Simulation summary

Crystal  Method  Remark  Binding energy of the free neutral atom to the sheet (positive if bound) [eV]
Al_ad on free-standing ML phosphorene  HSE  not checked against measurements  1.76
substrate-free 1L 1T-PtSe2 containing an intralayer C interstitial  rev-vdW-DF2  the same atoms are lower as another defect; not checked against measurements  4.10
one Ti adatom on unsupported pentagonal single-layer PdS2  HSE  not checked against measurements  5.13
an adatom of Ge on free-standing monolayer 2H-WSe2  r2SCAN+rVV10  not checked against measurements  1.10
adatom of S on the S face on free-standing monolayer WSSe (Janus 2H)  rev-vdW-DF2  not checked against measurements  1.97
Ti adatom on the S side of free-standing monolayer Janus 2H-MoSSe  r2SCAN+rVV10  not checked against measurements  3.19
K adatom defect in free-standing monolayer WS2 (2H phase)  r2SCAN+rVV10  depends on the cell's size; not checked against measurements  1.63
isolated As adatom on a free-standing β-As monolayer  r2SCAN+rVV10  depends on the cell's size; not checked against measurements  1.46
Sb adatom defect in free-standing monolayer h-BN  HSE  lacks dispersion, which matters here; not checked against measurements  0.01
S adatom defect in free-standing monolayer MoSe2 (2H phase)  HSE  not checked against measurements  1.46
an adatom of Pd on free-standing monolayer 1T-SnS2  rev-vdW-DF2  not checked against measurements  3.45
substrate-free 1L 1T-ZrS2 containing an intralayer S interstitial  r2SCAN+rVV10  the same atoms are lower as another defect; depends on the cell's size; not checked against measurements  -0.18